Computed values

| Crystal | System | Theory | E_vac − EF [eV] | measured |
|---|---|---|---|---|
| pyrite-type RuO2 | (001) facet, 7.2 Å thick film | DFT-PBEsol | 5.06 | RuO2 (P42/mnm): work function 4.95 eV (uniformly oxidised above 600 C) |